First-principles data

| Crystal | Symmetry | System | Method | Remark | Result |
|---|---|---|---|---|---|
| β-trisilicon tetranitride | - | rhenium substituting for silicon (Re_Si), net magnetization 1 μB (q = -4), 2 μB (q = -5), metastable geometry for q = -5 | DD-r²SCAN | one charge is never the lowest (negative U); an unsure charge correction | transition level above valence band (-4/-5) 6.32 eV; transition level below conduction band (-4/-5) 0.63 eV |
| 4H-carborundum | - | vacancy-vacancy pair (V_Si–V_C), C(k) and Si(k) sites, spin moment 1 μB in the -1 charge state and 0 μB in the -2 charge state, with the -2 state in a metastable geometry | hybrid DFT (HSE06) | - | transition level above valence band (-1/-2) 2.35 eV; transition level below conduction band (-1/-2) 0.79 eV |
| zinc-blende GaAs | F-43m | H on As's site | r²SCAN with HSE06 band edges | spin-orbit coupling matters here, and is left out | transition level above valence band (+2/0) 0.49 eV; transition level below conduction band (+2/0) 0.87 eV; transition level above valence band (0/-2) 1.02 eV; transition level below conduction band (0/-2) 0.33 eV |
| alpha-quartz SiO2 | P3221 | Pb on Si's site | hybrid DFT (HSE06) | spin-orbit coupling matters here, and is left out; the host's gap may be too narrow | transition level above valence band (+1/0) 0.17 eV; transition level below conduction band (+1/0) 7.65 eV |
| tin ad-atom on a single freestanding sheet of 2H-phase WS2 | - | - | r²SCAN+rVV10 | such values missed their lab check | transition level above valence band (+2/+1) -0.33 eV; transition level below conduction band (+2/+1) 2.30 eV; transition level relative to the vacuum level (+2/+1) -6.28 eV; transition level above valence band (+1/0) 0.85 eV; transition level below conduction band (+1/0) 1.12 eV; transition level relative to the vacuum level (+1/0) -5.10 eV |
| diamond cubic elemental silicon | Fd-3m | germanium in an interstitial position (Ge_i), overall spin moment 0 μB when the defect charge is 0, 1 μB when it is -1 | DD-r²SCAN | - | transition level above valence band (0/-1) 1.07 eV; transition level below conduction band (0/-1) 0.07 eV |
| S-substitutional Sn in freestanding ML 1T-SnS2 | - | - | hybrid DFT (HSE06) | the same atoms are lower as another defect; such values missed their lab check | transition level above valence band (+2/+1) 0.84 eV; transition level below conduction band (+2/+1) 1.69 eV; transition level relative to the vacuum level (+2/+1) -6.61 eV; transition level above valence band (+1/0) 1.33 eV; transition level below conduction band (+1/0) 1.19 eV; transition level relative to the vacuum level (+1/0) -6.11 eV |
| 2H-molybdenum(IV) selenide | - | sodium substituting for molybdenum (Na_Mo) | r²SCAN+rVV10 with HSE06 band edges | - | transition level above valence band (0/-1) 0.40 eV; transition level below conduction band (0/-1) 0.99 eV; transition level above valence band (-1/-2) 0.92 eV; transition level below conduction band (-1/-2) 0.47 eV |